compound & system & method & remark & most stable coverage by energy per molecule (among 3.64, 4.55 and 5.21) [molecules/nm²] \\
\hline
bare Cu(111) & ordered monolayer of the thiol C11H22S (R-SH → RS* + ½ H2, R = undec-10-enyl) & BEEF-vdW on rev-vdW-DF2 geometries & this kind of calculation missed its lab check; without the metal adatoms that real thiolates bind & 4.55 \\